1. pristine RuAl (110) facet, surface Ru atom (bonded to 6 Al and 4 Ru, and to Cl of the adsorbate; 0.1 Å above the adsorbate-free surface's top heavy atom; one of 2 alike) beside intact adsorbed SiMe2Cl2, coverage 1.00 per nm²: RPBE ΔSCF on r2SCAN+rVV10 geometries (remark: its lab check passed, but had no case like this; at best metastable, as a reacted form is lower) Ru 3d5/2 core-level shift with respect to the substrate line -0.01 eV